compound & space group & functional & result \\
\hline
Zn$_3$PtBa$_3$ & C2/m & r²SCAN & closest Pt–Zn contact distance 2.63 Å; nearest-neighbour Zn–Zn distance 2.84 Å; closest Ba–Zn contact distance 3.26 Å \\
Cd3AsBrCl2 & Pm & r²SCAN+rVV10 & closest Cd–Cl contact distance 2.48 Å; closest Cd–As contact distance 2.53 Å; closest Cd–Br contact distance 2.70 Å \\
PuPm$_2$Cs$_2$S$_6$ & C2/m & r²SCAN+rVV10 & closest Pu–S contact distance 2.70 Å; closest Pm–S contact distance 2.82 Å; closest Cs–S contact distance 3.50 Å \\
Pd$_7$Sc & Fm$\bar{3}$m & r²SCAN & nearest-neighbour Pd–Pd distance 2.78 Å; closest Sc–Pd contact distance 2.78 Å \\
BaAu2BiSb & P21/m & r²SCAN+rVV10 & closest Au–Sb contact distance 2.78 Å; closest Au–Bi contact distance 2.84 Å; closest Ba–Au contact distance 3.37 Å \\
Fe(SeO4)Cl & P4/nmm & r²SCAN+U & closest Se–O contact distance 1.64 Å; closest Fe–O contact distance 1.99 Å; closest Fe–Cl contact distance 2.33 Å \\
La7Ru2Ag2 & Imm2 & r²SCAN & closest La–Ru contact distance 2.81 Å; closest La–Ag contact distance 3.22 Å \\
Zn$_6$Cu$_5$Ni & Immm & r²SCAN & closest Ni–Zn contact distance 2.48 Å; closest Cu–Zn contact distance 2.50 Å \\
Al$_2$TeO$_6$ & Pnnm & r²SCAN & closest Al–O contact distance 1.86 Å; closest Te–O contact distance 1.88 Å \\
Zn$_{12}$Ni$_5$Y$_2$ & R$\bar{3}$m & r²SCAN & closest Ni–Zn contact distance 2.45 Å; nearest-neighbour Ni–Ni distance 2.53 Å; closest Y–Ni contact distance 2.87 Å \\
IrRhCo$_6$ & P$\bar{6}$m2 & r²SCAN & nearest-neighbour Co–Co distance 2.49 Å; closest Co–Ir contact distance 2.56 Å; closest Co–Rh contact distance 2.56 Å \\
Zr3Co2Rh & P4/mmm & r²SCAN & closest Zr–Co contact distance 2.77 Å; closest Zr–Rh contact distance 2.83 Å \\
NiLiCs$_2$Cl$_6$ & P$\bar{3}$m1 & r²SCAN+U+rVV10 & closest Ni–Cl contact distance 2.35 Å; closest Li–Cl contact distance 2.50 Å; closest Cs–Cl contact distance 3.52 Å \\
AlLaSi & P$\bar{6}$m2 & r²SCAN & closest Al–Si contact distance 2.45 Å; closest La–Al contact distance 3.31 Å \\
GaNi$_4$La$_2$Ge$_3$ & P$\bar{4}$m2 & r²SCAN & closest Ni–Ge contact distance 2.42 Å; closest Ni–Ga contact distance 2.44 Å; closest La–Ni contact distance 3.20 Å \\
CoLaAs$_2$ & P4/nmm & r²SCAN & closest Co–As contact distance 2.36 Å; nearest-neighbour As–As distance 2.81 Å; closest La–As contact distance 3.15 Å \\
GaIr$_2$Zr$_2$ & C2/c & r²SCAN & closest Ir–Ga contact distance 2.54 Å; closest Zr–Ir contact distance 2.71 Å \\
Rb2KCmF6 & P21/c & r²SCAN & d$_{NN}$(Cm–F) 2.27 Å; closest K–F contact distance 2.60 Å; closest Rb–F contact distance 2.79 Å \\
In3ThCl7 & Cm & r²SCAN+rVV10 & closest Th–Cl contact distance 2.68 Å; closest In–Cl contact distance 2.90 Å \\
BiSn$_3$In & P2$_1$/m & r²SCAN+rVV10 & closest Sn–Bi contact distance 3.04 Å; closest In–Sn contact distance 3.11 Å; nearest-neighbour Sn–Sn distance 3.16 Å \\
RaTl$_2$Br$_8$ & C2/m & r²SCAN+rVV10 & closest Tl–Br contact distance 2.57 Å; closest Ra–Br contact distance 3.30 Å \\
cubic cesium lead iodide & - & r²SCAN+rVV10 & closest Pb–I contact distance 3.13 Å; closest Cs–I contact distance 4.43 Å \\
Sc2Ru6BC & Fm-3m & r²SCAN & closest Ru–C contact distance 2.01 Å; closest Ru–B contact distance 2.06 Å; closest Sc–Ru contact distance 2.88 Å \\
TcKF$_6$ & Fm$\bar{3}$m & r²SCAN & closest Tc–F contact distance 1.88 Å; closest K–F contact distance 2.64 Å \\